Calculated properties

According to DFT-PBEsol, LaYO2 [R-3m] has a second-order elastic constant C44 of 39.06 GPa, a VRH Poisson's ratio of 0.314, an aggregate compressional wave velocity V_P of 5.475 km s⁻¹, an isotropic aggregate V_S of 2.849 km s⁻¹ and an elastic Debye temperature θ_D of 347.8 K.
According to MACE-MPA-0 (machine-learned potential), MgLu2SiO6 [R-3, no. 148] has a second-order elastic constant C44 of 54.87 GPa, a maximum zone-centre vibrational frequency of the computational cell of 690.0 cm⁻¹, a VRH Poisson's ratio of 0.240, an aggregate compressional wave velocity V_P of 5.077 km s⁻¹, an isotropic aggregate V_S of 2.970 km s⁻¹ and an elastic Debye temperature θ_D of 448.1 K.
At the PET-OMat-S (machine-learned potential) level, TiNiIn [P63/mmc, no. 194] shows a second-order elastic constant C44 of 38.85 GPa, a VRH Poisson's ratio of 0.348, an aggregate compressional wave velocity V_P of 4.711 km s⁻¹, an isotropic aggregate V_S of 2.276 km s⁻¹ and an elastic Debye temperature θ_D of 303.1 K.
At the MACE-MPA-0 (machine-learned potential) level, ordered Sn0.1Ge0.3Si0.6 [R3m, no. 160] shows a second-order elastic constant C44 of 32.96 GPa, a VRH Poisson's ratio of 0.280, a H_V (empirical estimate) of 5.773 GPa, an aggregate compressional wave velocity V_P of 5.808 km s⁻¹, an isotropic aggregate V_S of 3.212 km s⁻¹ and an elastic Debye temperature θ_D of 376.7 K.
At the PET-OMAD-S (machine-learned potential) level, Ba2SbBr [R-3m, no. 166] shows a second-order elastic constant C44 of 17.60 GPa, a VRH Poisson's ratio of 0.246, an aggregate compressional wave velocity V_P of 2.885 km s⁻¹, an isotropic aggregate V_S of 1.675 km s⁻¹ and an elastic Debye temperature θ_D of 160.8 K.
At the SevenNet-0 (machine-learned potential) level, ordered In0.5Al0.5ScSb2 [R3m, no. 160] shows a second-order elastic constant C44 of 8.10 GPa, a VRH Poisson's ratio of 0.405, an aggregate compressional wave velocity V_P of 3.566 km s⁻¹, an isotropic aggregate V_S of 1.426 km s⁻¹ and an elastic Debye temperature θ_D of 147.8 K.
According to DFT-PBEsol, ordered SnS0.25Se0.25Te0.5 [R-3m, no. 166] has a second-order elastic constant C44 of 50.61 GPa, a VRH Poisson's ratio of 0.253, an aggregate compressional wave velocity V_P of 3.857 km s⁻¹, an isotropic aggregate V_S of 2.218 km s⁻¹ and an elastic Debye temperature θ_D of 242.1 K.
At the PET-MAD-S 1.6 (machine-learned potential) level, Rh3Cd [P63/mmc, no. 194] shows a second-order elastic constant C44 of 45.26 GPa, a VRH Poisson's ratio of 0.442, an aggregate compressional wave velocity V_P of 4.269 km s⁻¹, an isotropic aggregate V_S of 1.373 km s⁻¹ and an elastic Debye temperature θ_D of 188.6 K.